Calculated properties

compound & symmetry & system & theory & remark & result \\
\hline
amorphous In-Ga oxide (In:Ga = 1:5) & - & In atom (bonded to 6 O; 3.46 Å from the defect) at interstitial H (charge -1; as H on metal; nearest metals Ga at 1.5 Å, Ga at 2.2 Å, Ga at 2.6 Å, Ga at 3.2 Å and Ga at 3.3 Å) & r²SCAN & not checked against measurements; a learned potential made the glass; usually not the lowest form at this charge; without the cell's charged background, about 0.2 eV higher per unit of positive charge; with the core hole its sign may differ & ΔE_B(In 1s, initial state) with respect to the pristine-film In average -0.47 eV; initial-state In 1s core-level shift (CLS) from the same atom's binding energy in the pristine structure -0.03 eV \\
the aqueous cleavage of the Sn-O bond of Sn(OH)3-OSn(OH)2CH3 (a cluster model of a tin-oxo resist) by H2O2 (keeping its O-O bond) & - & 3 further explicit waters, etchant at 1 mol/L, a path on which the metal first binds the new group & B3LYP-D4/C-PCM & this method missed its lab check; the metal has fewer neighbors than in many solids, so may react far more easily than its film; the metal may hold too few waters; ωB97M-V's barriers on metals are below measured ones; forms with a further bridge, which can be much lower, were left out & free energy difference at 25 °C between the two points that fix the ωB97M-V barrier (upper minus lower) 44.2 kJ/mol \\
amorphous oxide of In and Ga in the atomic ratio 1:2 & - & H atom (neighbours Ga at 1.63 Å (which has 4 O), In at 2.03 Å (4 O); nearest O at 2.55 and 2.55 Å) at an O vacancy holding one H (charge 0; as H on metal; the missing O was bonded to 1 In and 2 Ga; nearest metals Ga at 1.8 Å, In at 2.2 Å, Ga at 2.3 Å, Ga at 3.3 Å and Ga at 3.7 Å) & HSE06 on r²SCAN geometries & a learned potential made the glass; this form is never the stable one in HSE06 & atomic s spin population ρ_s in the PAW sphere 0.004 electrons \\
Ir & Fm-3m & randomly distributed substitutional Ar on Ir sites, N_defects/N_sites = 2.9/100, static ions, directional average & LDA + Kubo-Greenwood on PBEsol geometries & - & residual electrical resistivity 15.5 uOhm cm; specific residual resistivity of the defects ρ_0/c 5.4 μΩ cm per % of sites \\
antipolar orthorhombic (Pbca) ZrO2 with uncompensated vacancies on 1.56% of the O sites & - & clamped to the polar phase's (111) plane at -2% biaxial strain, in its own lowest orientation, Zr32O63 cell & DFT-LDA & not checked against measurements & minimum pseudocubic lattice parameter 4.958 Å; b_pc (a_pc ≤ b_pc ≤ c_pc) 4.982 Å; pseudocubic long-axis length 5.171 Å \\
three-Ga-backed N dangling-bond trap near the Al2SiO5-on-GaN(0001) interface & - & 1.0 Å into the GaN from interface 2, the N face, (000-1), of GaN against Al2SiO5, total charge 0, reaction: N-H → bare N + H on a nearby anion & r²SCAN & one path at one site in one model; the products have a lower arrangement; only H's modes are counted; not checked against measurements & vibrational zero-point term in the forward activation barrier for ¹H -0.034 eV; zero-point correction to the forward migration or reaction barrier for ²H -0.024 eV; ZPVE correction to the reverse reaction barrier with H -0.030 eV; zero-point shift of the backward barrier, ²H -0.021 eV; zero-point vibrational energy (ZPVE) correction to the energy of reaction, with H -0.003 eV; zero-point energy contribution to ΔE of reaction, with deuterium -0.002 eV \\
SiHI2 on Co/Si-terminated CoSi(100) with preadsorbed acac (2.6 nm⁻²) & - & 1.56 nm² cell, acac: acetylacetonate & optB88-vdW//rev-vdW-DF2 & the same calculation in rev-vdW-DF2 missed its lab check on clean surfaces & formation energy referenced to gas-phase HI, SiH4 and H2 -2.70 eV \\
single-layer SiTe with the SnS-type structure & - & displacement rotated to the zigzag direction, cell fixed to the polar phase & DFT-LDA & not checked against measurements; the gap closes away from the polar form, so it's sensitive to the k-mesh; the gap closes, so it's sensitive to the k-mesh & energy measured from that of the polar phase 14.50 meV per 4-atom cell \\
amorphous Si3N4 with 4.3 NH2 and 4.3 NH per nm² & - & etch step (*N)3Si(OH) + H2O(g) → (*N)2Si(OH)2 + *NH (H2O breaking the Si-N back bond), at the Si that starts bonded to O at 1.65, N at 1.73, N at 1.78 and N at 1.79 Å, whose 1.79 Å bond breaks, 1.16 nm² cell & HSE06-D3(BJ)//r²SCAN+rVV10 & its edge-sharing tetrahedra may be unusually reactive; one patch of a glass that a learned potential made; one site of one small amorphous model; the surface is metastable, as it has a lower form & calculated HOMO–LUMO gap of the thin slab with the reaction products adsorbed, including surface states 4.33 eV \\
Si(100)-(2×1), with one Cl on each dimer atom & - & F atom (in F5Ta; bonded to Ta; F-Ta 1.83 Å) of reacted TaF5 (turned into ClF5Ta (with Cl from the slab, on Si)), coverage 0.85 per nm² & PBEsol ΔSCF on r²SCAN+rVV10 geometries & not checked against measurements; other products may be lower & F 1s BE shift from the 5-atom average of F bonded to Ta in gas-phase TaF5 -1.29 eV \\
perfect fcc lattice of gold & - & mode I loading normal to (111) at 0 K, fixed cross-section, no shear, slip suppressed by the minimum cell size, tension positive & RPBE & - & axial stress at an applied strain of 0% 0.1 GPa; axial stress at an applied strain of 3% 3.4 GPa; axial stress at an applied strain of 6% 6.3 GPa; axial stress at an applied strain of 9% 8.3 GPa; axial stress at an applied strain of 12% 9.5 GPa; axial stress at an applied strain of 15% 9.9 GPa \\
a C vacancy near the interface of SiO2 on 4H-SiC(1-100) & - & 3.8 Å into the 4H-SiC from interface 2, at a site bonded to 4 Si & TASK & one site in one model; shallow levels aren't counted & trap charge state in equilibrium with E_F at E_v of 4H-SiC 2 e; equilibrium defect charge with E_F aligned to the bottom of the conduction band of 4H-SiC -2 e \\
monoclinic HfO2 & P21/c & complex formed by an O vacancy and a S dopant on an O site, at O sites with 3 Hf neighbors (average 2.08 Å) and 3 Hf neighbors (average 2.08 Å), spin moment 0 μB in the +2 charge state and 1 μB in the +1 charge state, with the +1 charge state in a metastable structure & r²SCAN & it has rearranged away from the named sites; the host also self-traps holes; such energies were too low in their lab check & photon energy of vertical emission on hole capture at charge +1, if radiative 2.43 eV; vertical photoionization energy for hole emission from charge state +2 4.42 eV \\
monoclinic ZrO2(-111) hydroxylated to 2.3 terminal OH/nm² and 2.3 bridging OH/nm², with 2.3 H2O/nm² & - & reaction O-H* + TiCl4 → O-TiCl3* + HCl (first ligand exchange), slab area 1.33 nm² per cell & RPBE//r²SCAN+rVV10 & not checked against measurements; includes a rearrangement of the surface; other bonds change too & adsorption energy E_ads of the reactant (negative = exothermic) 0.14 eV \\
elementary step Si3H8* → SiH3SiHSiH3* + H* on the Cl-precovered (8.9 per nm²) Si-terminated IrSi(011) surface, axes b < a < c & - & cell cross-section 1.57 nm^2 & harmonic transition-state theory on optB88-vdW//rev-vdW-DF2 & the same calculation in rev-vdW-DF2 missed its lab check on clean surfaces' barriers & log10 of the forward rate constant in s⁻¹ at 200 °C 1.7; log10 of the forward rate constant in s⁻¹ at 300 °C 3.1; log10 of the forward rate constant in s⁻¹ at 400 °C 4.1 \\
tungsten nitride (W2N) & I41/amd & Si diffusing interstitially & r²SCAN & - & Q_Bader(Si), lowest-energy state -0.08 e; magnetic moment of Si in the lowest-energy state 0 Bohr magnetons; defect relaxation volume in the ground state 22.0 Å3; shortest Si-W distance in the lowest-energy state 2.23 Å; shortest Si-N distance in the lowest-energy state 2.83 Å \\
O at an interstitial site in amorphous In-Zn oxide (In:Zn = 2:1 at. ratio) & - & mean value over the sites & HISS + transition-state theory with r²SCAN prefactors & a learned potential made the glass; not checked against measurements; it may sooner change its charge at most sites; a lower hop is often missed & log10 of the excess O²⁻ hopping rate in s⁻¹ over the lowest barrier, charge state -2, at 100 °C -0.4; log10 of the excess O²⁻ hopping rate in s⁻¹ over the lowest barrier, charge state -2, at 250 °C 3.4; log10 of the excess O²⁻ hopping rate in s⁻¹ over the lowest barrier, charge state -2, at 400 °C 5.6 \\
RuAl intermetallic & Pm-3m & I diffusing interstitially, in its equilibrium configuration I kicks out a host Al atom and occupies its site & RPBE + harmonic transition-state theory on rescaled r²SCAN geometries and vibrations & not checked against measurements; the lowest interstitial has a host atom off its site, which may take a high barrier to reach; the small cell strains the interstitial, raising its energy; the small cell strains the saddle, raising its energy; most of the impurity would be trapped at vacancies, so a measured diffusivity would be lower; reaching this path from the most stable site may cost more & log10 diffusivity (m²/s, T = 100 °C) -26.3; log10 diffusivity (m²/s, T = 400 °C) -17.6; log10 diffusivity (m²/s, T = 800 °C) -13.7; Arrhenius activation energy E_a of diffusion at 400 °C 1.42 eV; log10 D_0 (D_0 in m²/s, T = 400 °C) -7.0 \\
amorphous SiO2 with 4.1 OH per nm² & - & reaction O-H* + SiMe4 → O-SiMe3* + CH4 (first ligand exchange), 1.45 nm² cell & HSE06-D3(BJ)//r²SCAN+rVV10 & one patch of a glass that a learned potential made; the reference surface relaxed to a lower form & calculated energy gap of the unreacted thin slab including surface states 7.28 eV; E_HOMO − E_vac of the slab before the reaction step -8.87 eV; lowest unoccupied orbital energy of the unreacted slab on the vacuum scale -1.59 eV; calculated thin-slab band gap including surface states after the reaction and removal of any gaseous product 6.89 eV; post-reaction HOMO level of the slab relative to E_vac (any gaseous by-product removed) -8.25 eV; E_LUMO of the reacted slab vs. vacuum (any gas-phase product removed) -1.36 eV \\
C at the Σ3 (112)[1-10] symmetric tilt grain boundary in bcc Ta & - & one solute atom per 0.80 nm² & RPBE & only its sign in r2SCAN was checked against measurements & Rice-Wang change in cleavage work per impurity atom (negative when embrittling), impurity at its minimum-energy site on either cleaved surface 0.28 eV \\
ligand-exchange pathway from WBr5 + BCl3 to WBr4Cl + BBrCl2 in the gas phase & - & - & ωB97X-D3(BJ) & - & transition-state entropy at 298 K and 1 bar (relative to the separated reactants, doublet path, step 2 of 2) -181.0 J/(mol K); zero-point contribution to the transition-state enthalpy (relative to the separated reactants, doublet path, step 2 of 2) 0.4 kJ/mol \\
GaN with Si3N4 films on its polar faces & - & interstitial H (charge +1; 5.2 Å into the GaN from the interface at the N face (000-1) of GaN; nearest its centre are H at 0.0 Å, N at 1.0 Å and Ga at 1.9 Å) in a stack & PBEsol on HSE06 geometries & atoms' shifts narrowly missed their lab check; one small model of the interface & defect-induced initial-state ΔE_B(N 1s) for one atom at a distance of 3.4 Å from the defect center 0.36 eV; defect-induced initial-state ΔE_B(Ga 2p) for one atom at a distance of 3.4 Å from the defect center 0.40 eV; defect-induced initial-state ΔE_B(N 1s) for one atom at a distance of 3.5 Å from the defect center 0.36 eV \\
HfS2 (P-3m1) with N replacing 5.56% of the S atoms, i.e. 1.7×10²¹ N atoms per cm³ & - & bulk layered host at its undoped r2SCAN+rVV10 lattice constants, regularly spaced neutral dopants, without spin-orbit effects & LAK on r²SCAN+rVV10 geometries & not checked against measurements & depth of the Fermi level below the VBM 0.237 eV; energy difference between the conduction band edge and the Fermi level (E_c − E_F) 2.117 eV \\
Al7BN8 & Cm & Pd on Al's site, an ordered alloy, on the 4b site with 4 N neighbours at a mean 1.90 Å, in the growth that favours it most, with chemical potentials relative to the elements of -0.13 eV for Pd and -2.23 eV for Al & r²SCAN with HSE06 band edges & the host itself is unstable; the chemical potentials are unsure; an unsure finite-size correction; not checked against measurements & ΔE_f(q = +5) with the Fermi energy at the VBM 1.80 eV; ΔE_f(q = +4) with the Fermi energy at the VBM 1.15 eV; ΔE_f(q = -3) with the Fermi energy at the VBM 14.03 eV \\
an intermediate of the gas-phase protolysis Ta(OH)2I3 + H2O → Ta(OH)3I2 + HI & - & singlet, whose only reacting bonds are the old H-O and the new Ta-O & r²SCAN-D4//ωB97X-D3(BJ) & not checked against measurements & 298 K enthalpy referenced to the isolated reactants -34.2 kJ/mol \\
hydroxylated MgO(111), with 13.1 bridging OH per nm², after adsorbing 8.7 HCl per nm² & - & 0.92 nm² cell & HSE06//r²SCAN+rVV10 & a rebuilt layer, which a real surface needn't reach & surface-modification-induced change in vacuum level relative to the electrostatic potential at the slab center 4.22 eV \\
gas-phase protolysis MnCp2 + CH3SH → Mn(CH3S)Cp + CpH & - & - & transition-state theory with Eckart tunneling on ωB97M-V//ωB97X-D3(BJ) & this method missed its lab check on rates; a ground state's spin is unsure & log10 P_rxn (per collision, T = 100 °C, high-pressure limit) -9.2; log10 P_rxn (per collision, T = 200 °C, high-pressure limit) -8.3; log10 P_rxn (per collision, T = 300 °C, high-pressure limit) -7.7; log10 P_rxn (per collision, T = 400 °C, high-pressure limit) -7.3 \\
layered hexagonal (held flat) AlN with Mg on 25% of the cation sites and Hf on 25% of the cation sites, with the dopants filling adjacent basal planes in turn & - & no external stress, supercell composition Al24Mg12Hf12N48 & r²SCAN & not checked against measurements & relative energy (wurtzite phase = 0) 21.3 meV per formula unit \\
A-type La2O3 & - & complex formed by a Si dopant on a La site and a N dopant on an O site, charge -1, spin 1/2, on the O site with 4 La at a mean 2.39 Å, about C1 symmetry, nucleus: N with 1 Si at 1.70 Å and 3 La at 2.50 to 2.58 Å, part of the defect, 4.24 Å from the atom with the most spin & HSE & this charge is never the stable one; the cell is far too small for this state & ¹⁴N A-tensor eigenvalue of smallest magnitude 0.32 MHz; ¹⁴N principal hyperfine coupling constant (middle by magnitude) 0.42 MHz; A(¹⁴N) principal value (largest in magnitude) 0.52 MHz; core spin-polarisation contribution to the ¹⁴N Fermi contact term -0.02 MHz \\
Ge dangling bond with mixed back-bonding (two Si, one Ge) near SiO2-covered relaxed Si0.5Ge0.5(001) & - & 0.5 Å into the Si0.5Ge0.5 from interface 2, total charge 0, reaction: Ge-H + H2O → Ge-OH + H2 & RPBE & one path at one site in one model; not checked against measurements & reactant-state energy measured from the neutral passivated site and a gas-phase H2O molecule at infinite separation 0.30 eV; transition-state energy E_TS referenced to the isolated neutral passivated dangling bond and H2O(g) 2.39 eV \\
3C-SiC (space group F-43m) doped with 1.5×10²¹ cm⁻³ Cd occupying 3.12% of the C sites & - & regularly spaced neutral dopants, constrained to the pristine r2SCAN cell & r²SCAN & not checked against measurements & mean linear eigenstrain of the cell 0.989 %; dopant-induced linear strain normalized to dopant density 6.54 Å3; calculated energy gap change attributable purely to doping-induced lattice strain 0.019 eV \\
surface reaction SiHCl3* → SiCl3* + H* over NiSi(111) (Ni/Si termination) at a Me-amd coverage of 1.9 per nm² & - & 1.54 nm² cell, Me-amd: N,N'-dimethylacetamidinate & optB88-vdW//rev-vdW-DF2 & the same calculation in rev-vdW-DF2 missed its lab check on clean surfaces' barriers; the layer rearranges into a higher form than its reference, and a lower one may exist; the search may have missed a lower arrangement of the layer; the clean surface's cell may differ in width & ΔE_TS relative to the clean surface (gas-phase reference for both) -0.05 eV \\